PdCrO4 [I41md] was studied in PBEsol, where its ΔEf equals -1.19 eV per atom.

Within r²SCAN+rVV10, the (101) surface of iron germanide (Fe2Ge) [I4/mmm, No. 139] (d_slab = 11.3 Å) (remark: doubtful: it includes the strain energy of another functional's geometry) is found to have a surface energy per unit area of 1.86 J m-2.

A V_Ca^0 center (7-fold site) in intermetallic Ca4Cu [P-1, No. 2] (30-atom cell, Cu-rich growth conditions) was studied in vdW-DF3-opt2 (remark: doubtful: it includes the strain energy of another functional's geometry), where its defect formation energy equals 1.19 eV.

Within HSE06, Hf substituting for Rh in CsCl-type RhIn [Pm-3m] (1 in 16) is found to have a substitution energy of 2.03 eV.

The (110) surface of titanium selenide (Ti2Se) [C2/m, No. 12] (d_slab = 9.8 Å) was studied in HSE06 (remark: doubtful: it includes the strain energy of another functional's geometry), where its surface energy per unit area equals 1.47 J m-2.

Within HSE06, the (11-20) surface of RhNiCu2 [R-3m] (6.4 Å film) is found to have a DOS within ~0.2 eV of EF of 0.242 states/eV per atom, a spin polarization near the Fermi level of -15.72 % and a largest local magnetic moment (spin contribution) of 1.094 μB.

Within EV93, the (10-10) surface of intermetallic SrCu2Sn [P63/mmc, No. 194] (d_slab = 7.6 Å) is found to have a calculated E_gap of 0.00 eV.

strontium plutonium oxide (SrPuO4) [R-3m, No. 166] was studied in PBEsol, where its net magnetization equals 0.33 μB per atom.